Calculated properties

## Heusler Co2MnGe, Sb_{Co}, 1 in 16
DFT-r2SCAN results
density of states within about 0.4 eV of the Fermi energy: 0.357 states/eV per atom
spin polarisation near the Fermi level: 35.20 %
cell spin magnetic moment: 42.67 μ_B
largest local magnetic moment (spin contribution): 3.408 μ_B

## SnPt2LaP (space group Cmme)
r²SCAN+D3(BJ)-ATM results
remark: doubtful: the average over energy may be far from the value at the Fermi level itself, and can even change the other way
density of states within about 0.4 eV of the Fermi energy: 0.455 states/eV per atom

## GaAlSe3, neutral Se vacancy (next to 2 Al and 1 Ga) in a sheet, 60-atom cell
DFT-HSE06 results
remark: doubtful
ionization potential: 6.10 eV

## Mg2CdZnSe4 (space group I-42m), (100) surface, 11.8 Å film
DFT-PBEsol results
EA: 5.30 eV

## SrCaPt (space group F-43m), neutral Pt vacancy, 48-atom cell, from the pure elements
DFT (LDA) results
remark: doubtful: it includes the strain energy of another functional's geometry
formation enthalpy: 1.90 eV

## ScKS2 (11-20) surface (space group R-3m), 3.8 Å film
DFT (LDA) results
ionization potential: 5.47 eV

## CdHg3ZnTe5 (space group Imm2), (100) surface, 6.8 Å film
vdW-DF-cx results
ionization potential: 5.03 eV

## Al5Se8 (001) surface (space group F-43m), 10.4 Å film
PBEsol+D3 results
density of states within about 0.2 eV of the Fermi energy: 0.290 states/eV per atom

## VNbTa2N4 (11-20) surface (space group P-6m2), 7.2 Å film
PBEsol+DMFT results
calculated energy band gap: 0.00 eV

## RhFe2Zr3 (space group P4/mmm)
DFT-r2SCAN results
unit-cell edge length a: 3.219 Å
c-axis length: 9.736 Å
crystallographic density Dx: 8.036 g/cc
average distance from each atom to its closest neighbor: 2.765 Å
minimum nearest-neighbour distance: 2.734 Å

## B2NP (100) surface (space group Pmn21), 7.2 Å film
HISS results
calculated energy band gap: 2.90 eV

## RhTi2 (001) surface (space group I4/mmm), 4.8 Å film
r²SCAN+D3(BJ)-ATM results
density of states within about 0.2 eV of the Fermi energy: 1.581 states/eV per atom